A neutral Hf vacancy defect in HfAg3S4 in P-43m (periodic cell with 32 atoms) was studied in DFT-PBEsol, where its density of states within about 0.4 eV of the Fermi level equals 0.683 states/eV per atom.

Mn4Co5Ni in P4/mmm was studied in DFT-HSE06 (remark: doubtful: the cell isn't fully relaxed), where its density of states within about 0.4 eV of the Fermi level equals 0.489 states/eV per atom, its spin polarisation near the Fermi level equals -54.44 % and its largest spin moment on one atom equals 3.816 μB.

Within DFT-HSE06, In2Ga2N3As in R3m is found to have a density of states within about 0.4 eV of the Fermi level of 0.054 states/eV per atom.

Ta substituting for Nb (site 3 of 4) in Nb4V3C2N5 in Imm2 (12.5% Ta) was studied in DFT-r2SCAN, where its density of states within about 0.4 eV of the Fermi level equals 0.439 states/eV per atom, its spin polarisation near the Fermi level equals 30.03 %, its net spin moment of the cell equals 7.337 μB and its largest spin moment on one atom equals 1.709 μB.

Ta replacing Hf (13-fold site) in Hf3Te2 in I4/mmm (1 out of 15) was studied in rVV10, where its density of states within about 0.4 eV of the Fermi level equals 0.609 states/eV per atom.

Within DFT-r2SCAN, Tl replacing In (site 2 of 2) in Zr3In in P6_3/mmc (1 out of 8) is found to have a density of states within about 0.4 eV of the Fermi level of 0.890 states/eV per atom.

Zr3Co4Ge4 in Immm was studied in DFT-PBEsol, where its density of states within about 0.4 eV of the Fermi level equals 0.740 states/eV per atom, its shear modulus (Hill average) equals 94.82 GPa, its Young's modulus (Hill average) equals 242.1 GPa, its highest zone-centre vibration of the computed cell equals 305.6 cm⁻¹, its Poisson's ratio (Hill average) equals 0.277 and its longitudinal speed of sound in a polycrystal equals 6.078 km/s.

Cr substituting for Mo (site 1 of 4) in TaMo4CN4 in P3m1 (25% Cr) was studied in PBEsol+SOC, where its density of states within about 0.4 eV of the Fermi level equals 0.505 states/eV per atom.

Within DFT-r2SCAN, Cu2Al3 in P-3m1 is found to have a density of states within about 0.4 eV of the Fermi level of 0.225 states/eV per atom.

Mg3WRh4 in I4/mmm was studied in rMS-RPBEl, where its density of states within about 0.4 eV of the Fermi level equals 0.393 states/eV per atom.

Within TM, a neutral Pt vacancy defect (next to 10 Pt and 2 Te) in Pt8Te in I4/mmm (periodic cell with 27 atoms) is found to have a density of states within about 0.4 eV of the Fermi level of 0.889 states/eV per atom.

Ca2BiAs in P4/mmm was studied in DFT-HSE06, where its density of states within about 0.4 eV of the Fermi level equals 0.337 states/eV per atom.

Ge replacing Al (next to 4 Ag and 8 Al) in NiAgAl3 in I4mm (1 out of 15) was studied in DFT-r2SCAN, where its density of states within about 0.4 eV of the Fermi level equals 0.377 states/eV per atom.

Sb replacing Si in Nb3Si2 in P4/mbm (1 out of 12) was studied in DFT-r2SCAN, where its density of states within about 0.4 eV of the Fermi level equals 0.560 states/eV per atom.

Ba substituting for Nb in rock-salt NbC in Fm-3m (1 in 16) was studied in DFT-PBEsol, where its density of states within about 0.4 eV of the Fermi level equals 0.367 states/eV per atom.

Within HISS, O replacing C in Sc5C in R-3m (1 out of 4) is found to have a density of states within about 0.4 eV of the Fermi level of 0.882 states/eV per atom.